{"compound": "ZrCu2Al2 intermetallic", "space_group": "I4/mmm, tetragonal", "method": "r2SCAN meta-GGA", "nearest-neighbour spacing d(Cu–Cu) [Å]": 2.26, "Cu–Al nearest-neighbor distance [Å]": 2.42, "Zr–Cu nearest-neighbor distance [Å]": 2.98}
{"compound": "barium gold fluoride (BaAuF6)", "space_group": "P-1, triclinic", "method": "r2SCAN meta-GGA", "Au–F nearest-neighbor distance [Å]": 1.94, "Ba–F nearest-neighbor distance [Å]": 2.72}